{"compound": "a-HfO2 (6.7 OH/nm²)", "system": "reaction aniline → aniline* (which only swaps a proton with the surface), surface cell area 1.19 nm²", "method": "r2SCAN+rVV10", "remark": "one patch of a glass that a learned potential made; other bonds change too; the step only swaps a proton, and leaves the molecule whole", "length of the new H-O bond in the product [Å]": 0.96, "length of the new N-Hf bond in the product [Å]": 2.46}
{"compound": "a-SiO2 (4.1 OH/nm²)", "system": "reaction PhSH → SPh* + H* (by S-H scission, opening one of the surface's Si-O bonds; PhSH = benzenethiol), surface cell area 1.45 nm²", "method": "r2SCAN+rVV10", "remark": "one patch of a glass that a learned potential made; the slab has a lower form", "length of the new H-O bond in the product [Å]": 0.97, "length of the new S-Si bond in the product [Å]": 2.18}